DFT results

r2SCAN+rVV10 predicts that the reaction MoCp2H2 → MoH(C5H5)2* + H* (MoCp2H2 = bis(cyclopentadienyl)dihydridomolybdenum) on Cu (111), bare (0.88 nm² periodic slab model) has a Bader charge of the reacting Cu atom at the transition state of 0.04 e, a Bader charge of the reacting Mo atom at the transition state of 1.28 e and a Bader charge of the reacting H atom at the transition state of -0.26 e.